Computed values

## C interstitial near the Al2O3/4H-SiC(0001) interface, 1.1 Å inside the a-Al2O3 layer, measured from interface 1 with the Si-face (0001) of 4H-SiC, charge +2: bonded to 1 Al + 2 O, charge -2: bonded to 3 Al + 1 O
hybrid DFT (HSE06) results
remark: one site in one model; this method missed its lab check
Fermi contact term of the C-13 hyperfine interaction on the highest-spin-density atom, charge state +1: 72.1 MHz

## C interstitial near the nitrided SiO2/4H-SiC interface on the polar faces, 0.6 Å into the amorphous SiO2 from interface 2, the C face, (000-1), of 4H-SiC against nitrided SiO2, bonded to 1 C + 3 Si at charge +2, bonded to 1 C + 2 Si at charge -4
hybrid DFT (HSE06) results
remark: one site in one model; its rebonding leaves an atom further out short of a bond; the defect moves or rebonds away from this site; this method missed its lab check
Fermi contact term of the C-13 hyperfine interaction on the highest-spin-density atom, charge state -3: 13.3 MHz